Calculated properties

Task: estimate the r2SCAN meta-GGA result for VNi₂Ir₂ in C2/m.
Answer: interband ε2 at 3 eV 23 and interband ε2 at 5 eV 6.8

Q: What does r2SCAN meta-GGA give for CaCu5-type EuCu₅?
A: The interband ε2 at 3 eV is 7.6 and the interband ε2 at 5 eV is 5.7.

Task: estimate the r2SCAN meta-GGA result for Sr2MgIr2 in Immm.
Answer: interband ε2 at 0.5 eV 33, interband ε2 at 0.75 eV 18, interband ε2 at 1 eV 13, interband ε2 at 1.25 eV 14, interband ε2 at 1.5 eV 14 and interband ε2 at 2 eV 13

Task: estimate the r²SCAN+rVV10 result for AsP in P21/m.
Answer: interband ε2 at 3 eV 5.4 and interband ε2 at 5 eV 12

Task: estimate the r2SCAN meta-GGA result for LaAg2Zn4 in I4/mmm.
Answer: interband ε2 at 0.5 eV 33, interband ε2 at 0.75 eV 36, interband ε2 at 1 eV 23, interband ε2 at 1.25 eV 40, interband ε2 at 1.5 eV 36 and interband ε2 at 2 eV 28

Q: What does r2SCAN meta-GGA give for Sr2YMg9 in R-3m?
A: The interband ε2 at 0.5 eV is 81, the interband ε2 at 0.75 eV is 63, the interband ε2 at 1 eV is 40, the interband ε2 at 1.25 eV is 19, the interband ε2 at 1.5 eV is 12 and the interband ε2 at 2 eV is 14.

Q: What does r2SCAN meta-GGA give for Zr2Pd4Cu3 in C2/m?
A: The interband ε2 at 3 eV is 17 and the interband ε2 at 5 eV is 11.

Task: estimate the r2SCAN meta-GGA result for SrLaPt2Ga2 in P-3m1.
Answer: interband ε2 at 0.5 eV 56, interband ε2 at 0.75 eV 52, interband ε2 at 1 eV 35, interband ε2 at 1.25 eV 21, interband ε2 at 1.5 eV 15 and interband ε2 at 2 eV 7.0

Task: estimate the r2SCAN meta-GGA result for Ni₉CuZn₂ in P4/mmm.
Answer: interband ε2 at 0.5 eV 72, interband ε2 at 0.75 eV 72, interband ε2 at 1 eV 47, interband ε2 at 1.25 eV 31, interband ε2 at 1.5 eV 21 and interband ε2 at 2 eV 17

Q: What does r2SCAN meta-GGA give for Ni₉Sn₂S₂ in I4̄m2?
A: The interband ε2 at 3 eV is 8.5 and the interband ε2 at 5 eV is 6.0.

Q: What does r2SCAN meta-GGA give for Ca2Ni4PtAs3 in P-4m2?
A: The interband ε2 at 0.5 eV is 54, the interband ε2 at 0.75 eV is 23, the interband ε2 at 1 eV is 19, the interband ε2 at 1.25 eV is 27, the interband ε2 at 1.5 eV is 23 and the interband ε2 at 2 eV is 14.

Q: What does r²SCAN+rVV10 give for Pt₂SbTe in R3m?
A: The interband ε2 at 0.5 eV is 68, the interband ε2 at 0.75 eV is 47, the interband ε2 at 1 eV is 36, the interband ε2 at 1.25 eV is 31, the interband ε2 at 1.5 eV is 27 and the interband ε2 at 2 eV is 18.

Task: estimate the r2SCAN meta-GGA result for YMg₅Ag₂ in Immm.
Answer: interband ε2 at 3 eV 8.1 and interband ε2 at 5 eV 1.9

Q: What does r2SCAN meta-GGA give for Ni2IrZn8 in Cmmm?
A: The interband ε2 at 3 eV is 10 and the interband ε2 at 5 eV is 6.7.

Q: What does r2SCAN meta-GGA give for Sr₂AuAl in P2₁/m?
A: The interband ε2 at 0.5 eV is 59, the interband ε2 at 0.75 eV is 34, the interband ε2 at 1 eV is 18, the interband ε2 at 1.25 eV is 15, the interband ε2 at 1.5 eV is 15 and the interband ε2 at 2 eV is 7.9.

Task: estimate the r2SCAN meta-GGA result for TaNbMo₂ in P4/mmm.
Answer: interband ε2 at 0.5 eV 48, interband ε2 at 0.75 eV 32, interband ε2 at 1 eV 27, interband ε2 at 1.25 eV 28, interband ε2 at 1.5 eV 23 and interband ε2 at 2 eV 17

Task: estimate the r2SCAN meta-GGA result for Mg₄In₁₅Ga in P4/mmm.
Answer: interband ε2 at 0.5 eV 201, interband ε2 at 0.75 eV 155, interband ε2 at 1 eV 106, interband ε2 at 1.25 eV 55, interband ε2 at 1.5 eV 30 and interband ε2 at 2 eV 13

Q: What does r2SCAN meta-GGA give for Ca₂In₈Al in P4/mmm?
A: The interband ε2 at 3 eV is 7.2 and the interband ε2 at 5 eV is 3.2.

Task: estimate the r2SCAN meta-GGA result for TaNb₂W₃Mo₆ in Immm.
Answer: interband ε2 at 0.5 eV 42, interband ε2 at 0.75 eV 33, interband ε2 at 1 eV 34, interband ε2 at 1.25 eV 35, interband ε2 at 1.5 eV 34 and interband ε2 at 2 eV 21

Q: What does r2SCAN meta-GGA give for La₃Ga₂Al₃ in Cmcm?
A: The interband ε2 at 0.5 eV is 43, the interband ε2 at 0.75 eV is 37, the interband ε2 at 1 eV is 28, the interband ε2 at 1.25 eV is 25, the interband ε2 at 1.5 eV is 21 and the interband ε2 at 2 eV is 18.

Q: What does r2SCAN meta-GGA give for ScMnCu₄Ga₂ in P4/mmm?
A: The interband ε2 at 3 eV is 13 and the interband ε2 at 5 eV is 8.5.

Q: What does r2SCAN meta-GGA give for Zr₄Pt₂In₅ in P2/m?
A: The interband ε2 at 3 eV is 15 and the interband ε2 at 5 eV is 12.

Q: What does r2SCAN meta-GGA give for Ta₇Mo in Pmmm?
A: The interband ε2 at 0.5 eV is 104, the interband ε2 at 0.75 eV is 58, the interband ε2 at 1 eV is 23, the interband ε2 at 1.25 eV is 13, the interband ε2 at 1.5 eV is 10 and the interband ε2 at 2 eV is 11.

Task: estimate the r2SCAN meta-GGA result for EuRh₂P₂ in I4/mmm.
Answer: interband ε2 at 0.5 eV 58, interband ε2 at 0.75 eV 48, interband ε2 at 1 eV 37, interband ε2 at 1.25 eV 26, interband ε2 at 1.5 eV 21 and interband ε2 at 2 eV 16